Calculated properties

| Compound | Space group | Case | Theory | Result |
|---|---|---|---|---|
| Mn₂Rh₃Sb | P3̄m1, #164 | (112̄0) face | DFT (r2SCAN) | workfunction 4.56 eV |
| AuClO₁₂Ti₆ | C2/c, #15 | (110) face | DFT (r2SCAN) | surface energy γ 0.47 J m-2 |